[DFT (PBEsol)] B2NAs in R3m: E_form = 0.06 eV/atom
[PBE+U] Mn11HgO16 in C2: largest atomic spin magnetic moment = 4.570 Bohr magnetons